Sr$_2$In$_2$Ga (C2/m) by DFT (r2SCAN) => PDOS(E$_F$) of strontium 4d orbitals per eV per atom of Sr 0.30, PDOS(E$_F$) of indium 5s orbitals per eV per atom of In 0.023, PDOS(E$_F$) of indium 5p orbitals per eV per atom of In 0.38, PDOS(E$_F$) of gallium 4s orbitals per eV per atom of Ga 0.011, PDOS(E$_F$) of gallium 4p orbitals per eV per atom of Ga 0.22